rev-vdW-DF2 predicts that the reaction Ru(Me-amd)(CO)2* → Ru(Me-amd)(CO)* + CO* on Ru(0001) (Me-amd: N,N'-dimethylacetamidinate) (remark: this method puts whole depositions too far uphill) has a reaction energy E_rxn, non-interacting separate adsorbates of 0.04 eV.